Calculated properties

We ran hybrid DFT (HSE06) on the vacancy–W complex (V_{Ga}–W_{In}) in IGZO (space group P2/m) (Ga and Zn ordered in rows, charge +2, spin 1, on the In site with 6 O at a mean 2.19 Å, about C1 symmetry, nucleus: Zn with 4 O at 1.92 to 2.00 Å, 4.09 Å from the atom with the most spin) (remark: the isotropic part lacks core polarization) and found that its isotropic hyperfine coupling constant of ⁶⁷Zn is -13.7 MHz and its ⁶⁷Zn anisotropic hyperfine constant b (A∥ = a + 2b) is 1.66 MHz.

We ran transition-state theory on rev-vdW-DF2//r2SCAN+rVV10 on the reaction O-H* + Ta(NtBu)(NMe2)3 → O-Ta(NtBu)(NMe2)2* + HNMe2 (Ta(NtBu)(NMe2)3 = (tert-butylimido)tris(dimethylamido)tantalum) on amorphous SiO₂ surface bearing 4.1 OH groups per nm² (1.45 nm² cell, gas at 10 Pa) (remark: this method missed its lab check on sticking probabilities; a lower path may exist; one patch of a glass that a learned potential made; the saddle may be that of another motion; the slab has a lower form) and found that its lg(r_net / s⁻¹) per site, competing pathways excluded, T = 150 °C is 4.1, its lg(r_net / s⁻¹) per site, competing pathways excluded, T = 250 °C is 4.1, its lg(r_net / s⁻¹) per site, competing pathways excluded, T = 350 °C is 3.9 and its lg(r_net / s⁻¹) per site, competing pathways excluded, T = 450 °C is 3.2.